Simulation summary

Pt2Ir2RhRu (space group #10) | r2SCAN | theoretical energy band gap: 0.00 eV
HfTa2ON4 (space group Cmcm) | HSE06 | theoretical energy band gap: 2.73 eV
chalcopyrite BeSiP2 | an optimally tuned hybrid | theoretical energy band gap: 2.01 eV
(CH4)3(S6) (space group #146) | HSE06 | theoretical energy band gap: 3.72 eV